hybrid DFT (HSE06) gives the divacancy (v_C–v_C) in cubic diamond (carbon) (charge -1, spin 1/2, about Cs symmetry, nucleus: C with 3 C at 1.50 Å, 2.64 Å from the atom with the most spin) (remark: may be spin-contaminated) an A_iso(¹³C) of 258 MHz, a b(¹³C) (where A∥ = a + 2b) of 45.5 MHz, an integrated spin magnetization in the atom's Voronoi volume of 0.438 electrons, a spin-up minus spin-down s occupation in the atom's PAW sphere of 0.043 electrons and an atomic p spin population ρp (PAW sphere) of 0.251 electrons.
r2SCAN on HSE06 geometries gives the Sc-Mg pair (Sc_Si–Mg_Si) in 4H-silicon carbide [P63mc] (4H polytype, charge +1, spin 2, on the hexagonal site of Si and the quasi-cubic site of Si, about Cs symmetry, nucleus: C with 3 Si at 1.85 to 1.87 Å and 1 Mg at 2.12 Å, 5.84 Å from the atom with the most spin, mean of 2 alike) (remark: the ground state is unsure; in a test radical the isotropic part was over 25% off the all-electron value) an A_iso(¹³C) of 17.2 MHz and a b(¹³C) (where A∥ = a + 2b) of 10.9 MHz.